Computed values

Crystal	System	Method	Remark	Migration barrier of the pair of substitutional Ag and a vacancy on Cu sites (along [-101]) [eV]	Migration barrier of the pair of substitutional Ag and a vacancy on Cu sites (along [1-21]) [eV]	Migration barrier of the Ag interstitial or interstitialcy (along [-101]) [eV]	Migration barrier of the Ag interstitial or interstitialcy (along [1-21]) [eV]
Ag transport along the coincidence interface of Cu(111) with SiO2(0001) (α-quartz, O-terminated)	domain-matched at 4:1 surface unit cells, 0° twist, SiO2 carrying strains of 2.8% and 2.8%	r²SCAN	this method missed its lab check; an idealized interface	1.29	1.29	1.54	1.54